Computed values

According to HSE06, C substituting for N (site 2 of 2) in CdSiN2 (Pna21) (1 in 16) has a computed gap between filled and empty levels of 1.194 eV, a net spin moment of the cell of 1 μB and a largest spin moment on one atom of 0.384 μB.

At the evGW0@r2SCAN level, Tl-site Hg in TlCsTe (P3m1, #156) (1 out of 9) shows a computed gap between filled and empty levels of 1.122 eV.

According to r²SCAN, a neutral Ge vacancy (site 2 of 2) in ordered Ge0.25Si0.75 (P3m1, #156) (32 atoms per supercell) has a computed gap between filled and empty levels of 0.000 eV.

According to LDA+U, Sc substituting for Ca in Ca3UO6 (R-3) (1 in 12) has a computed gap between filled and empty levels of 1.769 eV.

At the PBEsol level, a neutral Pd-on-Ca antisite in CaPdO3 (Cmcm) (30-atom cell) shows a computed gap between filled and empty levels of 0.029 eV.

According to HSE06, Pd-site Cr in pyrite-type palladium pernitride (1 out of 16) (remark: doubtful: the moment doesn't fit the electron count, so bands are partly filled on this k-mesh) has a computed gap between filled and empty levels of 0.000 eV, a net spin moment of the cell of 3 μB and a largest spin moment on one atom of 3.176 μB.

At the HSE06 level, neutral antisite Ge on the Ga sublattice in Ga6Ge5 (R-3c, #167) (44 atoms per supercell) shows a computed gap between filled and empty levels of 0.000 eV.

According to HSE06, a neutral As-on-In antisite (site 2 of 4) in In7AsSb6 (I-4m2) (28-atom cell) has a computed gap between filled and empty levels of 0.156 eV.

According to LDA, a neutral In vacancy (site 1 of 7) in In7P2As4Sb (R3m, #160) (42 atoms per supercell) (remark: doubtful: the moment doesn't fit the electron count, so bands are partly filled on this k-mesh) has a computed gap between filled and empty levels of 0.000 eV.

At the LDA level, Sn-site Bi (5-fold site) in SnZrS2Se2 (Cm, #8) (1 out of 4) shows a computed gap between filled and empty levels of 0.000 eV.

At the LDA level, neutral antisite Br on the Mn sublattice in MnRbCl2Br (I4/mcm, #140) (40 atoms per supercell) (remark: doubtful) shows a computed gap between filled and empty levels of 0.000 eV.

At the TM level, N-site C (site 1 of 4) in AlSc6N7 (R-3m, #166) (doped with 14.3% carbon) shows a computed gap between filled and empty levels of 0.000 eV.

At the LDA level, Ge substituting for As (next to 2 Ga and 2 In) in In3GaAs3Sb (Pmm2) (1 in 12) shows a computed gap between filled and empty levels of 0.000 eV.

According to HSE06, a neutral Si vacancy (site 7 of 9) in ordered Ge0.4375Si0.5625 (Cm, #8) (48 atoms per supercell) has a computed gap between filled and empty levels of 0.000 eV.

According to HSE06, a neutral O vacancy (site 1 of 5) in CrCa2PO7 (Cm, #8) (33 atoms per supercell) has a computed gap between filled and empty levels of 0.412 eV, a net spin moment of the cell of 5 μB and a largest spin moment on one atom of 2.123 μB.

At the vdW-DF-cx level, pyrite-type PbO2 (Pa-3) shows a computed gap between filled and empty levels of 0.000 eV.